{"compound": "Si0.5Ge0.5(100), with OH on each dimer's Si and H on its Ge, on alternate sides of the row", "system": "etch step (*Ge)2(*GeH)Si(OH) + HF(g) → (*Ge)(*GeH)SiF(OH) + *GeH (HF breaking the Si-Ge back bond), at the Si that starts bonded to O at 1.66, Ge at 2.38, Ge at 2.39 and Ge at 2.46 Å, whose 2.38 Å bond breaks, 1.22 nm² cell", "method": "transition-state theory on RPBE//r²SCAN+rVV10", "remark": "r2SCAN+rVV10 missed its lab check on barriers; one random arrangement of the alloy", "log10(r/s⁻¹) for barrier crossing per vacant site from the gas at 1 Torr and 25 °C": -19.6, "log10(r/s⁻¹) for barrier crossing per vacant site from the gas at 1 Torr and 250 °C": -10.1, "log10(r/s⁻¹) for barrier crossing per vacant site from the gas at 1 Torr and 600 °C": -4.9, "decadic logarithm of the barrier-crossing rate constant in s⁻¹ from the adsorbed state at 25 °C": -14.3, "decadic logarithm of the barrier-crossing rate constant in s⁻¹ from the adsorbed state at 250 °C": -2.6, "decadic logarithm of the barrier-crossing rate constant in s⁻¹ from the adsorbed state at 600 °C": 3.6}
{"compound": "Si3Ge in the P-4m2 structure with 6.25% substitution of Ge by Tl (7.5×10²⁰ cm⁻³)", "system": "ordered alloy supercell, periodic charge-neutral doping, pristine r2SCAN lattice constants, SOC not included", "method": "r2SCAN", "remark": "the same calculation in HSE06 missed its lab check", "hole conductivity effective mass [m_0]": 0.353, "unscreened plasma energy ħω_p [eV]": 1.72}
{"compound": "indium phosphide", "system": "H in an interstitial position adjacent to a vacancy on the In sublattice, charge -1, spin 1/2, about Cs symmetry, nucleus: P with 3 In at 2.56 Å, with the most spin", "method": "PBEsol on HSE06 geometries", "spin-up minus spin-down electron count in the atom's Voronoi cell [electrons]": 0.550}
{"compound": "Si2H6* → 2 SiH3* step on MoSi2(112) (tetragonal, Si-terminated) at an F precoverage of 16.9 atoms per nm²", "system": "A = 1.24 nm²", "method": "rev-vdW-DF2", "remark": "this method missed its lab check on clean surfaces' barriers; the surface itself rearranges; the layer rearranges into a higher form than its reference, and a lower one may exist; the layer has a lower arrangement that the search missed; may include a further rebuilding of the surface; only an estimate, as no saddle converged", "ETS − E(separately adsorbed products) [eV]": 2.88}
{"compound": "a-InGaZnO (In:Ga:Zn = 2:1:3)", "system": "O atom (bonded to 2 In and 2 Zn; 3.49 Å from the defect) at interstitial H (charge -1; as a hydroxyl; nearest metals Zn at 2.4 Å, Ga at 2.4 Å, In at 2.6 Å, In at 2.8 Å and Zn at 3.0 Å)", "method": "r2SCAN", "remark": "such values missed their lab check; a learned potential made the glass; metals trap two of the electrons, and in HSE06 such forms are almost never as stable as charge +1", "nuclear quadrupole coupling constant C_Q of ¹⁷O [MHz]": 1.98, "quadrupolar asymmetry parameter ηQ": 0.72}
{"compound": "bilayer In2Te3 in the α-In2Se3 structure, fourfold sides pointing away from the interface, on the sliding path from AbBcA BaCcB to AbBcA CbAaC stacking", "system": "site order: bottom to top, uppercase = anion", "method": "optB86b-vdW", "remark": "not checked against measurements; a layer's own planes slip at some shifts, so it may keep its form only by symmetry; sensitive to the choice of valence shells", "interlayer binding energy [meV Å⁻²]": 21.32}
{"compound": "W(110), with half a layer of O in threefold hollows (2×1)", "system": "Cl atom (bonded to 3 W of the surface) of reacted HfCl4 (split into Cl3Hf (on O and W) and Cl (on W)), coverage 0.88 per nm²", "method": "r²SCAN+rVV10", "remark": "other products may be lower", "minimum Cl–W bond distance to the substrate [Å]": 2.47, "longest adsorbate–surface Cl–W bond [Å]": 2.68, "height relative to the topmost heavy atom of the surface before adsorption [Å]": 0.8}
{"compound": "β-silicon nitride", "system": "vacancy on the N sublattice adjacent to a Hf-on-Si substitution, -2 charge state, spin-1/2, at the N site with 3 Si neighbors at an average distance of 1.74 Å, near-Cs symmetry", "method": "HSE06", "spin population summed over all Hf atoms [electrons]": 0.46, "spin population summed over all N atoms [electrons]": 0.24, "spin population summed over all Si atoms [electrons]": 0.30}
{"compound": "monoclinic HfO2", "space_group": "P21/c", "system": "vacancy of Hf next to interstitial H, net spin 0 μB at charge -1 and 1 μB at charge -2, in a metastable form at charge -2", "method": "DD-r²SCAN", "remark": "one charge is never the lowest (negative U); from an extrapolated curve; such values missed their lab check", "E(q = -1, Req of q = -2) − E(q = -1, Req of q = -1) [eV]": 3.19}
{"compound": "bilayer of a-HfO2 on top of a-InGa3Zn2O8", "system": "O atom (bonded to 1 Ga at 1.86 Å, 1 Hf at 2.08 Å and 1 In at 2.12 Å; 2.1 Å from the defect's centre; 1.8 Å into the amorphous InGa3Zn2O8 from the interface) at a Ga vacancy with added 3 H (charge +3; spin moment 1 μB; 2.4 Å into the amorphous InGa3Zn2O8 from the interface) in a stack", "method": "HSE06 ΔSCF", "remark": "atoms' shifts narrowly missed their lab check; one small model of the interface; the mean of any spin-split line; includes a wider rearrangement of the stack; an unsure alignment; atoms move off their sites", "ΔEB(O 1s) relative to the same atom in the defect-free system [eV]": 0.74}
{"compound": "amorphous In-Ga-Zn oxide (In:Ga:Zn = 1:4:1)", "system": "Zn atom (bonded to 4 O at 1.92 to 2.24 Å), defect-free, quenched sample 6", "method": "HSE06 on r²SCAN geometries", "remark": "such values missed their lab check; a learned potential made the glass", "⁶⁷Zn NMR quadrupolar coupling parameter C_Q [MHz]": 47.8}
{"compound": "Rh at the bcc Mo Σ5 (310)[001] symmetric tilt GB", "system": "most stable interstitial site, solute coverage of 1 atom per 0.78 nm²", "method": "r2SCAN", "remark": "this method missed its lab check", "impurity segregation energy with respect to the substitutional position in bulk Mo (negative = attractive) [eV]": 0.56}
{"compound": "amorphous In-Zn-O with In:Zn = 1:5", "system": "O atom (bonded to 4 Zn; 2.76 Å from the defect) at interstitial H (charge -1; as H on metal; nearest metals Zn at 1.7 Å, Zn at 1.7 Å, Zn at 2.9 Å, Zn at 3.1 Å and Zn at 3.2 Å)", "method": "r2SCAN", "remark": "such values missed their lab check; a learned potential made the glass; usually not the lowest form at this charge", "nuclear quadrupole coupling constant C_Q of ¹⁷O [MHz]": 2.16, "quadrupolar asymmetry parameter ηQ": 0.89}
{"compound": "the reaction Mo(NH3)P(PF3)2* → MoP(PF3)2* + NH3* on Mo/N-terminated β-Mo2N(001)", "method": "optB88-vdW//rev-vdW-DF2", "remark": "this method puts whole depositions too far uphill; the program warned about an electronic state", "ΔE of reaction with adsorbates at infinite separation [eV]": 0.24}
{"compound": "β-Ga2O3", "space_group": "C2/m", "system": "N on O's site next to N on O's site, charge +2, at a 3-fold site of O, Ci symmetry, local vibrational mode: the only one, mainly a stretch of N-N", "method": "r2SCAN", "KE(N)/KE(mode) for one of the defect's two N atoms": 0.50, "fraction of the mode's kinetic energy on the other of the two defect N atoms": 0.50}
{"compound": "cubic strontium fluoride", "space_group": "Fm-3m, No. 225", "system": "C1 fluorite lattice, fully relaxed shear along [110] on the (001) plane", "method": "r2SCAN", "remark": "past the first instability in r2SCAN", "ε⊥ (normal to the slip plane) at shear strain γ = 24.5% [%]": 1.6, "ε⊥ (normal to the slip plane) at shear strain γ = 28% [%]": 2.5, "ε⊥ (normal to the slip plane) at shear strain γ = 31.5% [%]": 3.7}
{"compound": "bixbyite In2O3", "space_group": "Ia-3", "system": "interstitial Na, charge +1, no free-carrier scattering, 1e20 defects/cm³", "method": "PBEsol (partly with r²SCAN force constants) + T-matrix and Boltzmann transport", "remark": "the same calculation in r2SCAN missed its lab check on dopants that give free carriers; the defect's scattering is probably a little low", "κL (300 K, boundary MFP 20 nm) [W m⁻¹ K⁻¹]": 3.32, "κL (300 K, boundary MFP 100 nm) [W m⁻¹ K⁻¹]": 5.49, "κL (300 K, boundary MFP 1000 nm) [W m⁻¹ K⁻¹]": 9.26}
{"compound": "a-SiBCN containing 8 at.% H (Si28B24N54C8H10 cell)", "system": "reaction B-C + CH3OH → B-OCH3 + H-C of one molecule with one B-C bond, scission of one typical 1.6 Å bond, first shell of attacked B: 2 N + 1 C, of departing C: 4 B, B–C–B angles involving this bond 108°, 118° and 119°", "method": "r²SCAN+rVV10", "remark": "the glass is a bond-switching model; this glass's gap and easiest reactions may be those of defects", "zero-point energy correction to the pre-reaction complex energy (relative to the free gas and the empty glass) [eV]": 0.04, "transition-state ΔZPE with respect to the free molecule and the bare glass [eV]": -0.03, "ΔZPE of reaction (vs. free molecule + bare glass) [eV]": 0.11}
{"compound": "gas-phase formation of Zr(SiCl3)F3 and SiCl3F from ZrF4 and Si2Cl6 by silylation", "method": "r²SCAN-D4 on a saddle from the learned potential OrbMol-v2", "remark": "not checked against measurements; DFT didn't confirm this saddle", "singlet transition-state energy without ZPE relative to the free reactants [kJ mol⁻¹]": 144.7}
{"compound": "alpha-alumina", "system": "C-on-O substitution adjacent to a C-on-Al substitution, lowest-energy configuration for each charge state", "method": "r2SCAN", "remark": "not checked against measurements", "(0/-1) acceptor level above the valence band [eV]": 2.80, "rate of change with pressure of ET − EV for the (0/-1) level [meV/GPa]": 2, "∂(E_CBM − ε(0/-1))/∂P [meV/GPa]": 48}
{"compound": "SiH2CH3 adsorbed on Ru/Si-terminated CsCl-type RuSi(110) precovered with 16.5 Ru per nm²", "system": "A = 0.97 nm²", "method": "rev-vdW-DF2", "remark": "the program warned about an electronic state", "total net Bader charge summed over the adsorbate atoms [e]": 0.32, "adsorption-induced work function change [eV]": -0.35, "harmonic ν_max of the adsorbate [cm-1]": 3012}
{"compound": "amorphous Ga-Zn-O with Ga:Zn = 2:1", "system": "O atom (bonded to 1 Ga and 3 Zn; 3.44 Å from the defect) at interstitial H (charge +1; as a hydroxyl; nearest metals Ga at 2.3 Å, Zn at 2.6 Å, Zn at 2.6 Å, Ga at 3.1 Å and Zn at 3.1 Å)", "method": "r2SCAN", "remark": "not checked against measurements; a learned potential made the glass; without the cell's charged background, about 0.2 eV higher per unit of positive charge; with the core hole its sign may differ", "initial-state O 1s core-level binding energy shift relative to the O average in the defect-free film [eV]": -0.68, "initial-state contribution to the O 1s binding energy shift, referenced to the same atom with no defect present [eV]": -0.01}
{"compound": "a shorted capacitor of wurtzite AlN (0001) between Pt(111) electrodes", "system": "8 cation planes thick, fcc Pt strained to fit the film, abrupt single-domain model, with 1/3 H added for each outermost cation at its top interface, at the bottom electrode", "method": "PBEsol with a finer k-mesh on r²SCAN+rVV10 geometries", "remark": "the same calculation in r2SCAN+rVV10 missed its lab check; an electrode reconstructed; includes any change in the interface's bonding", "electron barrier change ΔΦn upon polarization switching (away from the electrode minus toward it) [eV]": 0.00}
{"compound": "reaction Rh(acac)(cod)* → Rh(CH3C(O)CHC(CH2)O)(cod)* + H* on Rh(111) precovered with 7.6 O per nm²", "system": "1.57 nm² cell, acac: acetylacetonate, cod: 1,5-cyclooctadiene", "method": "r²SCAN+rVV10//rev-vdW-DF2", "remark": "the same calculation in rev-vdW-DF2 missed its lab check on clean surfaces' barriers; the layer has a lower arrangement that the search missed; the layer rearranges into a higher form than its reference, and a lower one may exist; the search may have missed a lower arrangement of the layer; any barrier to entering the layer is left out; the slab's lower magnetic state isn't used", "transition-state level on the energy profile, with the gas-phase reactant as zero [eV]": -1.74}
{"compound": "Si substituting for Al at the Σ5 (310)[001] symmetric tilt grain boundary in θ-CuAl2", "system": "1.1 solute atoms/nm²", "method": "RPBE", "remark": "not checked against measurements; may include another fault beside the boundary", "segregation energy relative to the equivalent site in bulk CuAl2 (negative if bound), most stable site [eV]": -0.19}
{"compound": "a-InGaZnO (In:Ga:Zn = 3:2:1)", "system": "O atom (bonded to 2 In, 1 Ga and 1 Zn; 3.00 Å from the defect) at interstitial H (charge +1; as a hydroxyl; nearest metals Ga at 2.5 Å, In at 2.6 Å, In at 2.7 Å, In at 2.8 Å and In at 2.8 Å)", "method": "LAK on r²SCAN geometries", "remark": "such values missed their lab check; a learned potential made the glass", "nuclear quadrupole coupling constant C_Q of ¹⁷O [MHz]": 3.67}
{"compound": "α-quartz SiO2(0001) with Si–O–Si bridges closing the surface and no hydroxyls", "system": "Cl atom (bonded to Al) of intact adsorbed AlMe2Cl, areal coverage of 0.70 per square nanometer", "method": "HSE06 ΔSCF on r²SCAN+rVV10 geometries", "remark": "not checked against measurements", "ΔBE Cl 2p3/2 vs. gaseous AlMe2Cl reference (Cl bonded to Al) [eV]": -1.34}
{"compound": "θ-TaN", "space_group": "P-6m2", "system": "Pt migration by the vacancy mechanism, path: the lowest for long-range travel within one plane, on Ta's site, paired with a vacancy of Ta", "method": "PBEsol", "remark": "a rival form or path lies close; a doubtful electronic state; not checked against measurements", "migration barrier at a hydrostatic volumetric strain of -1.5% [eV]": 3.649, "migration barrier at a hydrostatic volumetric strain of +1.5% [eV]": 3.470, "Em at -2% biaxial (001) in-plane strain [eV]": 3.837, "Em at +2% biaxial (001) in-plane strain [eV]": 3.161, "Em under [100] uniaxial stress at -1% strain (most favourable orientation) [eV]": 3.539, "Em under [100] uniaxial stress at +1% strain (most favourable orientation) [eV]": 3.470}
{"compound": "single sodium adatom supported on monolayer PtSe2 in the 1T phase", "method": "r²SCAN+rVV10", "remark": "may depend on the cell and k-mesh", "d_min(adatom–Se) at the saddle point of the lowest-energy hopping path [Å]": 2.81, "elevation above the unadsorbed surface's outermost atom at the activated state of the easiest hop [Å]": 2.11, "QTAIM (Bader) charge at the saddle point of the lowest-barrier hop [e]": 0.88, "magnitude of the adatom's Hirshfeld magnetic moment (spin only) at the easiest hop's transition state [Bohr magnetons]": 0.01}
{"compound": "amorphous Ga-Zn-O with Ga:Zn = 1:1", "system": "O atom (bonded to 2 Ga and 1 Zn; 3.99 Å from the defect) at interstitial H (charge +1; as a hydroxyl; nearest metals Ga at 2.3 Å, Ga at 2.3 Å, Zn at 2.4 Å, Ga at 2.7 Å and Zn at 3.0 Å)", "method": "r2SCAN", "remark": "such values missed their lab check; a learned potential made the glass; includes a lasting rearrangement of the glass", "nuclear quadrupole coupling constant C_Q of ¹⁷O [MHz]": 4.37, "quadrupolar asymmetry parameter ηQ": 0.79}
{"compound": "bare anatase TiO2(101)", "system": "reaction Si2Cl6 → SiCl3* + SiCl3* (dissociative adsorption; SiCl3 = trichlorosilyl), 1.16 nm² cell", "method": "r²SCAN+rVV10", "calculated energy gap of the thin slab including surface states with the products bound to the surface [eV]": 1.08}
{"compound": "F-treated OSi2≡Si dangling bond near the interface of the Hf0.5Zr0.5O2/SiO2 bilayer on Si(001)", "system": "depth 0.5 Å in the Si, lower (001) face against SiO2, interface 4", "method": "r2SCAN", "remark": "one site in one model; the site was built around H, so may be tight; a lower structure may be missing; not checked against measurements", "binding energy referenced to interstitial fluorine 6.6 Å inside the silicon (positive when bound, Fermi level at the silicon valence band edge) [eV]": 3.18, "BE vs. interstitial F at depth 6.6 Å in Si (EF at Si midgap, positive = bound) [eV]": 3.55, "binding energy Eb vs. F_i located 6.6 Å into the Si (EF at the Si CBM, positive = bound) [eV]": 3.58}